PET-MAD-S 1.6 (machine-learned potential) run on CaB2SiO6 (R-3) finished: bulk modulus B0 = 148 GPa
DFT-HSE06 run on ReNCl4 (I4), at 6 GPa finished: theoretical Eg = 1.57 eV
r2SCAN+D3(BJ) run on SiP (P-3m1), -1% biaxial strain in the (0001) plane finished: ΔE vs. the undeformed cell = 2.777 meV per atom, half-trace of the in-plane stress tensor (compression negative) = -2.177 GPa
r2SCAN+rVV10 run on CuGeAsTe (R3m) finished: formation energy from the elements = -0.04 eV atom⁻¹